First-principles data

When Fe₆Pt₃PdNi₂ (P4/mmm) is calculated with PBEsol, the K0 is 220 GPa.
When Sc₂SeTe₂ (R3̄m) is calculated with r2SCAN+rVV10, the K0 is 33 GPa.
We ran PET-OMat-S (machine-learned potential) on Ti₈SiC₃ (R3̄m) and found that its K0 is 93 GPa.
When Al2B2P3N (P3m1) is calculated with PET-OMAD-S (machine-learned potential), the K0 is 133 GPa.
We ran PET-OMat-S (machine-learned potential) on MnPd2Ni6 (C2/m) and found that its K0 is 148 GPa.
When BePbN₂ (I4̄2d) is calculated with PBEsol, the K0 is 144 GPa.
We ran SG4 on PbTe2 (Pa-3) and found that its K0 is 33 GPa.
We ran rVV10 on PbFBr (Cmcm) and found that its K0 is 23 GPa.